{"compound": "ordered Cd₀.₅Zn₀.₅In₂O₄", "space_group": "I4̄m2", "system": "H_O center (next to 3 In and 1 Zn), on 1 of 16 sublattice sites", "method": "DFT-PBEsol", "substitution energy [eV]": 4.07}
{"compound": "ordered Hg₀.₅Zn₀.₅S", "space_group": "P3m1", "system": "P_S center (site 1 of 6), on 1 of 18 sublattice sites", "method": "r2SCAN+rVV10", "substitution energy [eV]": 1.74}
{"compound": "AuBe5-type LuCu₅", "system": "Fe_Cu center (16-fold site), on 1 of 20 sublattice sites", "method": "DFT (r2SCAN)", "substitution energy [eV]": 1.14}
{"compound": "WO₃", "space_group": "P4̄2₁m", "system": "vanadium atom occupying a W lattice site, on 1 of 8 sublattice sites", "method": "PET-MAD-S 1.6 (machine-learned potential)", "substitution energy [eV]": 1.61}
{"compound": "β-Li3PO4", "space_group": "Pmn21", "system": "Si substituting for P, 1 in 4", "method": "DFT-PBE", "substitution energy [eV]": 1.94}
{"compound": "Tl3AsS3", "space_group": "R3m", "system": "Se substituting for As, 1 in 4", "method": "MACE-MPA-0 (machine-learned potential)", "substitution energy [eV]": 1.21}
{"compound": "Pb₃GeSi₃C₅", "space_group": "P3m1", "system": "Sb_Pb center (site 1 of 3), on 1 of 9 sublattice sites", "method": "PBE+D3(BJ)", "remark": "doubtful: it includes the strain energy of another functional's geometry", "substitution energy [eV]": -0.38}
{"compound": "B1 VC", "system": "Ti_V center, on 1 of 16 sublattice sites", "method": "DFT (r2SCAN)", "substitution energy [eV]": -0.87}
{"compound": "layered hexagonal AlN", "system": "Ga_Al center, on 1 of 16 sublattice sites", "method": "PET-MAD-S 1.6 (machine-learned potential)", "substitution energy [eV]": 2.34}
{"compound": "YSc2AlN4", "space_group": "Pmmm", "system": "C substituting for N (next to 2 Al and 4 Sc), 1 in 16", "method": "DFT-PBE", "remark": "doubtful: it includes the strain energy of another functional's geometry", "substitution energy [eV]": 3.80}
{"compound": "α-SnO", "space_group": "P4/nmm", "system": "Ga substituting for Sn, 1 in 16", "method": "PBE+D3(BJ)", "substitution energy [eV]": 0.59}
{"compound": "Na₄Au₂CSe", "space_group": "Amm2", "system": "P_Se center, on 1 of 4 sublattice sites", "method": "DFT-PBEsol", "substitution energy [eV]": 1.37}
{"compound": "rock-salt ZrN", "space_group": "Fm3̄m", "system": "C_N center, on 1 of 16 sublattice sites", "method": "DFT-PBE", "remark": "doubtful: it includes the strain energy of another functional's geometry", "substitution energy [eV]": 1.68}
{"compound": "Hf2CN", "space_group": "P-1", "system": "Ti substituting for Hf (next to 2 C and 4 N), 1 in 16", "method": "DFT (r2SCAN)", "substitution energy [eV]": 0.39}
{"compound": "FePt₂Ni", "space_group": "P4/mmm", "system": "Pd_Ni center, on 1 of 8 sublattice sites", "method": "DFT (r2SCAN)", "remark": "not the ground state; doubtful: it includes the strain energy of another functional's geometry", "substitution energy [eV]": 0.24}
{"compound": "Ge4SSe3", "system": "P substituting for S in a sheet, 1 in 4", "method": "PET-OMat-S (machine-learned potential)", "remark": "doubtful: it relaxed to a cell whose proportions differ from the given one's by over 8%", "substitution energy [eV]": 1.12}
{"compound": "MgTa2O6", "space_group": "P42/mnm", "system": "Hf substituting for Ta, 1 in 8", "method": "PET-MAD-S 1.6+D3(BJ) (machine-learned potential)", "substitution energy [eV]": 0.29}
{"compound": "defect chalcopyrite ZnGa₂S₄", "system": "Sb_Zn center, on 1 of 5 sublattice sites", "method": "PBEsol+D3", "remark": "doubtful: it includes the strain energy of another functional's geometry", "substitution energy [eV]": 3.73}
{"compound": "LiFeP", "space_group": "P4/nmm", "system": "Cl_P center, on 1 of 8 sublattice sites", "method": "DFT (LDA)", "remark": "doubtful: it includes the strain energy of another functional's geometry", "substitution energy [eV]": 1.06}
{"compound": "ordered Sc₀.₅In₀.₅N", "space_group": "R3̄m", "system": "O_N center, biaxially strained by +1.2% in the (0001) plane ({111} in cubic notation), substituted fraction 1/14", "method": "MACE-MPA-0+D3(BJ) (machine-learned potential)", "substitution energy [eV]": -2.55}
{"compound": "CaZn₂As₂", "space_group": "P3̄m1", "system": "Sb_Zn center, on 1 of 12 sublattice sites", "method": "DFT-PBE", "substitution energy [eV]": 2.53}
{"compound": "GeSb₂Se₄", "space_group": "R3m", "system": "Ga_Ge center, on 1 of 4 sublattice sites", "method": "DFT (LDA)", "remark": "doubtful", "substitution energy [eV]": -0.26}
{"compound": "ordered ScIn₀.₅Ga₀.₅O₃", "space_group": "Cm", "system": "Cl_O center (next to 1 Ga), on 1 of 18 sublattice sites", "method": "SevenNet-l3i5 (machine-learned potential)", "substitution energy [eV]": 2.12}
{"compound": "BaMg2Tl", "space_group": "Fm-3m", "system": "Hg substituting for Tl, 1 in 8", "method": "DFT-PBEsol", "substitution energy [eV]": -0.22}